1. GeBr$_2$ (germanium(II) bromide) in Pbcn, orthorhombic: optB86b-vdW heat of formation -0.55 eV/atom
2. AlNa$_2$O$_2$ in R-3m, rhombohedral: r2SCAN+rVV10 optical transmission window width above the lowest-energy plasmon 5.50 eV, hyperbolic window width ΔE 2.61 eV, chroma C* 8, color coordinate L* 84, CIE a* -2, b* 7
3. KYPd2As2 in P63/mmc: r²SCAN magnetic moment 0.00 μB per atom
4. NaTl2GaF6 in R-3m: HSE06 computed band gap 6.02 eV